DFT results

Crystal & System & Functional & Remark & Thermochemical onset at 0 K [eV] \\
\hline
gas-phase dissociative electron attachment e⁻ + GaMe2(hfac) → GaMe2⁻ + hfac & hfac: hexafluoroacetylacetonato & r²SCAN-D4//ωB97X-D3(BJ) & not checked against measurements & 3.96 \\
gas-phase dipolar dissociation e⁻ + CH → C⁺ + H⁻ + e⁻ & - & PBE0-D3(BJ)//ωB97X-D3(BJ) & not checked against measurements & 14.34 \\
electron-attachment-induced fragmentation of vapor-phase GeH₃Cl into GeH₂Cl⁻ and neutral H & - & B2GP-PLYP-D3(BJ)//ωB97X-D3(BJ) & not checked against measurements & 1.21 \\
H⁻ formation from gaseous HONO by electron-induced ion-pair dissociation, leaving NO₂⁺ & parent molecule: nitrous acid & CCSD(T)//ωB97X-D3(BJ) & not checked against measurements & 12.15 \\
the gas-phase dissociative ionization e⁻ + RuH2F → RuH2⁺ (rearranged) + F + 2 e⁻ & - & ωB97M-V//ωB97X-D3(BJ) & not checked against measurements; a species has a lower, rearranged form & 11.51 \\
gas-phase dissociative ionization e⁻ + AsH(NMe2) → As(NMe2)⁺ + H + 2 e⁻ & - & PBE0-D3(BJ)//ωB97X-D3(BJ) & not checked against measurements & 9.74 \\
gas-phase dissociative ionization e⁻ + FeCp(NH2) → FeCp + NH2⁺ + 2 e⁻ & - & r²SCAN-D4//ωB97X-D3(BJ) & not checked against measurements; a ground state's spin is unsure & 14.61 \\
gas-phase LaCl₃⁺ production via e⁻ + LaCl₃(AsH₃) → LaCl₃⁺ + AsH₃ + 2e⁻ & - & PBE0-D3(BJ)//ωB97X-D3(BJ) & not checked against measurements & 10.54 \\
the gas-phase dissociative ionization e⁻ + SiH(NHtBu)2 → Si(NHtBu)2⁺ + H + 2 e⁻ & - & PBE0-D3(BJ)//ωB97X-D3(BJ) & not checked against measurements & 8.96 \\
gas-phase dissociative ionization e⁻ + SiMe(OH) → SiMe⁺ + OH + 2 e⁻ & - & B2GP-PLYP-D3(BJ)//ωB97X-D3(BJ) & not checked against measurements & 12.15 \\
the gas-phase dissociative electron attachment e⁻ + SiF2(NEt2) → SiF2 + NEt2⁻ & - & ωB97M-V//ωB97X-D3(BJ) & not checked against measurements & 1.16 \\
dissociative ionization of gaseous MoH₂Cl₄ into MoHCl₄ + H⁺ + 2 e⁻ by electron impact & - & CCSD(T)//ωB97X-D3(BJ) & not checked against measurements; some of this molecule's thresholds have a large triples correction; the neutral has a lower form & 15.18 \\